DFT results

Pt₂Ta(110) in #139, 7.2 Å film / AM05 (remark: doubtful: it includes the strain energy of another functional's geometry) / surface energy 2.2 J/m2
Ta3NbW2Ru2 in Pmm2, neutral W-on-Ta antisite (site 1 of 3), 32-atom cell / r2SCAN / density of states within about 0.4 eV of the Fermi level 0.523 states/eV per atom
Heusler InAu₂Zr, neutral interstitial O, 32-atom cell / BLYP / density of states within about 0.4 eV of the Fermi level 0.411 states/eV per atom
Si2Se, sheet / HSE12s / electron affinity 4.6 eV
Sc4InBiN2 in P-6m2, neutral In vacancy, 32-atom cell, from the pure elements / LDA (remark: doubtful: it includes the strain energy of another functional's geometry) / defect formation energy 2.4 eV
Hf₃Sb(100) in #82, 11.1 Å film / HSE03 (remark: doubtful: it includes the strain energy of another functional's geometry) / surface energy 1.7 J/m2
Zn₃Mg₂SSe₄(010) in #8, 6.0 Å film / r2SCAN / surface energy 0.5 J/m2
YbK₂CsP₂O₈ in #164, N incorporated on the O sublattice (site 1 of 2), 1 in 16 / r2SCAN / substitution energy 5.6 eV
magnesium boron nitride in #123, Au incorporated on the Mg sublattice (5-fold site), 1 in 24 / r2SCAN (remark: doubtful) / net spin moment of the cell 1 μB
MgSc4AgZn2 in R-3m, (11-20) surface, 9.6 Å film / LDA / density of states within about 0.2 eV of the Fermi level 1.208 states/eV per atom
Cu₄RhSc in #216 / WC / density of states within about 0.4 eV of the Fermi level 0.623 states/eV per atom
BaPbRhGe2 in Fmm2 / PET-OMat-S (machine-learned potential) / shear modulus (Hill average) 27.99 GPa / Young's modulus (Hill average) 73.34 GPa / Poisson's ratio (Hill average) 0.310 / longitudinal speed of sound in a polycrystal 3.561 km/s / transverse speed of sound in a polycrystal 1.867 km/s / elastic Debye temperature 214.0 K
Al₂Ga₂RhRu₃Ta₄ in #44 / SevenNet-l3i5 (machine-learned potential) / highest zone-centre vibration of the computed cell 351.1 cm⁻¹
Cu₉Ag(100) in #12, 12.1 Å film / r2SCAN+D4 (remark: doubtful: it includes the strain energy of another functional's geometry) / surface energy 2.1 J/m2
Cd2HgSeTe2 in P3m1 / r2SCAN / calculated gap between filled and empty levels 0.153 eV
PbInTlHgBr₄ in #8 / GW (G0W0@HSE06) / calculated band gap 2.6 eV